DFT results

1. MgZnO<sub>2</sub>(11-20) surface (P3m1), film 9.8 angstroms in thickness: HSE06@PBE ionization potential (IP) 7.2 eV